DFT results

crystal; space group; method; formation energy [eV/atom]
PbAuBa; P63/mmc, hexagonal; r2SCAN; -0.69
Dy4Ra3O9; R32, rhombohedral; r2SCAN; -3.43
HfFeCl6; R-3, rhombohedral; r2SCAN+rVV10; -1.76
MnLi2OS; I212121, orthorhombic; r2SCAN; -1.54